Computed values

compound	space group	system	method	remark	result
clean TiC(100)	-	reaction MoF6 → MoF4* + F* + F* (in which further bonds part too), surface cell area 1.21 nm²	r2SCAN+rVV10	other bonds change too; the saddle covers only part of the step; the saddle may be that of another motion	dTS(Mo–F) of the bond cleaved in the reaction 2.11 Å; minimum possible magnitude of the transition state's imaginary frequency 103 1/cm; ΔE_ZPE of the transition state with respect to the isolated reactants 0.03 eV
BN	F-43m	F at an interstitial site	DD-RSH-CAM	a lower state may be missing; this method missed its lab check	highest stable charge state 1 e; minimum stable charge state -1 e
a-Al2O3 with a surface OH coverage of 7.2 per nm²	-	reaction [CH3O3S]* + MoO2Cl2 → Cl* + [CH3O3S]MoO2Cl at a full inhibitor layer of methanesulfonic acid (bound by MeSO3H + OH* → CH3SO3* + H2O; 3.6 per nm²), 10 Pa gas pressure, 1.11 nm² cell	transition-state theory on HSE06-D3(BJ)//r2SCAN+rVV10	not checked against measurements; from a constrained structure, not a true saddle; one patch of a glass that a learned potential made; the slab has a lower form; the true top may be higher; with estimated vibrations	log10 of net reaction events per site per second at 250 °C, disregarding competing reactions -5.1; log10 of net reaction events per site per second at 400 °C, disregarding competing reactions -2.9; log10 of net reaction events per site per second at 550 °C, disregarding competing reactions -2.0
GaInO4Zn	P2/m	Si substituting for Ga adjacent to an O interstitial, Ga and Zn ordered in rows, charge -1, on the O site with 2 Ga at 1.89 to 1.90 Å and 2 Zn at 1.99 to 2.34 Å, atom: O with 1 Si at 1.66 Å and 2 Zn at 1.93 to 2.09 Å, part of the defect	PBEsol ΔSCF on r2SCAN geometries	such values missed their lab check	O 1s XPS chemical shift vs. the mean of all oxygen sites in the defect-free crystal -0.81 eV